Simulation summary

crystal, system, method, remark, result
amorphous oxide with a metal composition of In:Ga:Zn = 4:1:1, "In atom (bonded to 6 O at 2.10 to 2.40 Å), defect-free, melt-quenched sample 5", r²SCAN with semicore states, "such values missed their lab check, which had only other elements; a learned potential made the glass", quadrupole coupling C_Q of ¹¹⁵In -119 MHz
amorphous oxide with a metal composition of In:Ga:Zn = 1:2:1, "In atom (bonded to 6 O; 3.38 Å from the defect) at an O vacancy with two H 2.2 and 4.7 Å away (charge +2; as one H on metal and a hydroxyl; the missing O was bonded to 2 In, 1 Ga and 1 Zn; the metals nearest to the vacant site are Zn at 2.0 Å, Ga at 2.1 Å, In at 2.5 Å, In at 2.9 Å and Ga at 3.2 Å)", LAK on r²SCAN geometries, "such values missed their lab check, which had only other elements; a learned potential made the glass; the sign means little, as η is near 1", quadrupole coupling C_Q of ¹¹⁵In -153 MHz
amorphous In-Zn oxide (In:Zn = 5:1), "In atom (with a share of the trapped electrons; neighbours O at 2.15, 2.19, 2.25, 2.29 and 2.37 Å; nearest metal Zn at 2.88 Å; 2.88 Å from the defect) at interstitial H (charge -1; as a hydroxyl; nearest metals Zn at 2.5 Å, In at 2.7 Å, In at 2.9 Å, In at 2.9 Å and In at 3.1 Å)", HSE06 on r²SCAN geometries, "such values missed their lab check, which had only other elements; a learned potential made the glass; it may ionize in a larger cell; metals trap two of the electrons, and in HSE06 such forms are almost never as stable as charge +1; includes a lasting rearrangement of the glass", quadrupole coupling C_Q of ¹¹⁵In -183 MHz; field-gradient asymmetry η 0.46
amorphous oxide with a metal composition of In:Ga:Zn = 3:1:1, "In atom (bonded to 6 O; 3.64 Å from the defect) at an O vacancy (charge +2; the missing O was bonded to 3 In and 1 Zn; nearest metals In at 2.5 Å, In at 2.6 Å, Zn at 2.7 Å, In at 2.9 Å and In at 3.4 Å)", LAK on r²SCAN geometries, "such values missed their lab check, which had only other elements; a learned potential made the glass", quadrupole coupling C_Q of ¹¹⁵In -264 MHz
amorphous InGaO_x (In/Ga = 3/1), "In atom (bonded to 6 O; 3.09 Å from the defect) at interstitial H (charge -1; as H on metal; nearest metals In at 1.8 Å, In at 1.9 Å, In at 3.0 Å, In at 3.1 Å and In at 3.1 Å)", r²SCAN, "such values missed their lab check, which had only other elements; a learned potential made the glass; usually not the lowest form at this charge", quadrupole coupling C_Q of ¹¹⁵In 304 MHz; field-gradient asymmetry η 0.15
amorphous oxide with a metal composition of In:Ga:Zn = 1:4:1, "In atom (bonded to 5 O at 2.09 to 2.17 Å), defect-free, melt-quenched sample 5", LAK on r²SCAN geometries, "such values missed their lab check, which had only other elements; a learned potential made the glass", quadrupole coupling C_Q of ¹¹⁵In 250 MHz
amorphous oxide with a metal composition of In:Ga:Zn = 10:1:1, "In atom (bonded to 6 O at 2.10 to 2.33 Å), defect-free, melt-quenched sample 6", r²SCAN with semicore states, "such values missed their lab check, which had only other elements; a learned potential made the glass", quadrupole coupling C_Q of ¹¹⁵In -251 MHz
amorphous oxide with a metal composition of In:Ga:Zn = 2:1:3, "In atom (bonded to 6 O; 3.99 Å from the defect) at interstitial H (charge -1; as H on metal; nearest metals Zn at 1.6 Å, Zn at 1.7 Å, Ga at 2.5 Å, Zn at 2.5 Å and Ga at 3.0 Å)", HSE06 on r²SCAN geometries, "such values missed their lab check, which had only other elements; a learned potential made the glass; usually not the lowest form at this charge", quadrupole coupling C_Q of ¹¹⁵In -206 MHz
amorphous InGaO_x (In/Ga = 1/2), "In atom (bonded to 5 O and 1 H; to 7 O without the defect; 2.25 Å from the defect) at interstitial H (charge -1; as H on metal; nearest metals In at 1.7 Å, In at 2.3 Å, Ga at 3.0 Å, In at 3.1 Å and Ga at 3.1 Å)", LAK on r²SCAN geometries, "such values missed their lab check, which had only other elements; a learned potential made the glass; usually not the lowest form at this charge", quadrupole coupling C_Q of ¹¹⁵In -254 MHz
amorphous InGaO_x (In/Ga = 1/1), "In atom (bonded to 6 O; to 5 O without the defect; 2.67 Å from the defect) at interstitial H (charge +1; as a hydroxyl; nearest metals Ga at 2.5 Å, In at 2.7 Å, In at 2.7 Å, Ga at 2.8 Å and In at 3.1 Å)", LAK on r²SCAN geometries, "such values missed their lab check, which had only other elements; a learned potential made the glass", quadrupole coupling C_Q of ¹¹⁵In 299 MHz
amorphous InZnO_x (In/Zn = 2/1), "In atom (bonded to 6 O; 3.94 Å from the defect) at an O vacancy holding one H (charge +1; as H on metal; the missing O was bonded to 3 In and 1 Zn; nearest metals Zn at 2.0 Å, In at 2.1 Å, In at 2.2 Å, In at 2.8 Å and In at 3.5 Å)", LAK on r²SCAN geometries, "such values missed their lab check, which had only other elements; a learned potential made the glass", quadrupole coupling C_Q of ¹¹⁵In 221 MHz
amorphous oxide with a metal composition of In:Ga:Zn = 2:3:1, "In atom (bonded to 5 O; 3.28 Å from the defect) at an O vacancy (charge 0; the missing O was bonded to 1 In, 1 Ga and 1 Zn; nearest metals In at 1.8 Å, Ga at 2.0 Å, Zn at 2.2 Å, In at 3.3 Å and In at 3.5 Å)", HSE06 on r²SCAN geometries, "such values missed their lab check, which had only other elements; a learned potential made the glass; includes a lasting rearrangement of the glass; the sign means little, as η is near 1", quadrupole coupling C_Q of ¹¹⁵In -135 MHz